DFT results

Compound & Symmetry & Method & Remark & Result \\
\hline
triclinic Na3NiO3 & P-1, triclinic & HSE06 & - & computed least direct gap 3.19 eV \\
orthorhombic Sr3SiCl2 & Immm, orthorhombic & HSE06 & - & computed least direct gap 0.55 eV; computed band gap with spin-orbit coupling 0.41 eV; computed least direct gap with spin-orbit coupling 0.55 eV \\
triclinic Li6Pd2O7 & P-1, triclinic & HSE06 & - & computed least direct gap 2.62 eV; computed band gap with spin-orbit coupling 2.44 eV \\
orthorhombic Th2O(PO4)2 & Cmce, orthorhombic & HSE06 & - & computed least direct gap 6.95 eV; computed band gap with spin-orbit coupling 6.83 eV; computed least direct gap with spin-orbit coupling 6.83 eV \\
Ba3H5I & Cmcm & HSE06 & - & computed least direct gap 3.64 eV; computed band gap with spin-orbit coupling 3.47 eV; computed least direct gap with spin-orbit coupling 3.64 eV \\
Li3CeCl7 & Cm & HSE06 & - & computed least direct gap 2.57 eV; computed band gap with spin-orbit coupling 2.41 eV; computed least direct gap with spin-orbit coupling 2.43 eV \\
Tl2Cd2UO6 & C2/m & r²SCAN & - & computed least direct gap 1.53 eV; computed band gap with spin-orbit coupling 1.40 eV \\
orthorhombic NaCd2CrF8 & Cmmm, orthorhombic & HSE06 & - & computed least direct gap 5.19 eV \\
monoclinic SrGeN2 & P21/c, monoclinic & HSE06 & - & computed least direct gap 4.01 eV; computed band gap with spin-orbit coupling 3.94 eV \\
rhombohedral K3Tm3NpS8 & R-3m, rhombohedral & r²SCAN+rVV10 & 4f levels left out & computed least direct gap 1.62 eV \\
monoclinic C3H2CuN7 & P21/c, monoclinic & HSE06 & - & computed least direct gap 3.64 eV; computed band gap with spin-orbit coupling 3.62 eV \\
monoclinic TlC3ON3 & C2/c, monoclinic & r²SCAN & - & computed least direct gap 1.78 eV; computed band gap with spin-orbit coupling 1.77 eV \\
orthorhombic CsCuSe4 & P212121, orthorhombic & HSE06 & - & computed least direct gap 2.00 eV; computed band gap with spin-orbit coupling 1.90 eV \\
monoclinic FrLuF4 & C2/c, monoclinic & r²SCAN & - & computed least direct gap 6.05 eV; computed band gap with spin-orbit coupling 5.46 eV; computed least direct gap with spin-orbit coupling 5.47 eV \\
rhombohedral Mn2Fe3W(PO4)6 & R3, rhombohedral & HSE06 & - & computed least direct gap 2.02 eV \\
monoclinic Ca5P8 & C2/m, monoclinic & GW (G₀W₀@r²SCAN) & - & computed least direct gap 2.21 eV; quasiparticle weight at valence top 0.75; quasiparticle weight at conduction bottom 0.78 \\
Rb2U2S5 & Cmce & r²SCAN+rVV10 & - & computed least direct gap 0.71 eV; computed band gap with spin-orbit coupling 0.56 eV \\
C13H16O2 & P21 & HSE06 & - & computed least direct gap 4.45 eV; computed band gap with spin-orbit coupling 4.36 eV \\
tetragonal Fr2SnBrCl5 & I4mm, tetragonal & HSE06 & - & computed least direct gap 3.46 eV; computed band gap with spin-orbit coupling 3.30 eV; computed least direct gap with spin-orbit coupling 3.30 eV \\
monoclinic Cs2Pb3 & C2/c, monoclinic & HSE06 & - & computed least direct gap 0.30 eV; computed band gap with spin-orbit coupling 0.18 eV; computed least direct gap with spin-orbit coupling 0.26 eV \\
C5H6O4 & P-1 & HSE06 & - & computed least direct gap 5.18 eV; computed band gap with spin-orbit coupling 5.12 eV \\
triclinic BaSiTe3 & P-1, triclinic & HSE06 & - & computed least direct gap 1.56 eV; computed band gap with spin-orbit coupling 1.42 eV; computed least direct gap with spin-orbit coupling 1.42 eV \\
Ra2YOsO6 & Fm-3m & HSE06 & - & computed least direct gap 2.14 eV \\
orthorhombic CaAg2NiF6 & Pmmn, orthorhombic & HSE06 & - & computed least direct gap 3.59 eV \\
Tl2NpW3O12 & R-3m & HSE06 & - & computed least direct gap 2.48 eV \\
tetragonal Ba2CdS2I2 & I4/mmm, tetragonal & r²SCAN+rVV10 & - & computed least direct gap 2.23 eV; computed band gap with spin-orbit coupling 0.52 eV \\
monoclinic LiSn2IBr4 & C2/m, monoclinic & HSE06 & - & computed least direct gap 2.98 eV; computed band gap with spin-orbit coupling 2.79 eV; computed least direct gap with spin-orbit coupling 2.79 eV \\
SrCa2MnCl8 & P2/m & HSE06 & - & computed least direct gap 5.75 eV \\
monoclinic GdInBr6 & C2, monoclinic & HSE06 & - & computed least direct gap 3.70 eV \\
CdSn2F6·6H2O & P-1 & HSE06 & - & computed least direct gap 5.33 eV; computed band gap with spin-orbit coupling 5.30 eV; computed least direct gap with spin-orbit coupling 5.32 eV \\
monoclinic Zn3AsIBr2 & Pm, monoclinic & HSE06 & - & computed least direct gap 2.39 eV; computed band gap with spin-orbit coupling 2.33 eV; computed least direct gap with spin-orbit coupling 2.33 eV \\
monoclinic C4H4Br2CuN8O6 & P21/c, monoclinic & r²SCAN+rVV10 & - & computed least direct gap 1.58 eV \\